Computed values

When ZnHgCdSe3 [No. 44] is calculated with GGA-PBEsol, the ΔH_f is -0.5 eV per atom. We ran LDA on MoWTe4 [P-6m2] (remark: doubtful: it includes the strain energy of another functional's geometry) and found that its ΔH_f is -0.2 eV per atom.